Calculated properties

* Ti₃AlB [Pm3̄m, cubic]: GGA-PBE DOS within ~0.2 eV of E_F 0.615 states/eV per atom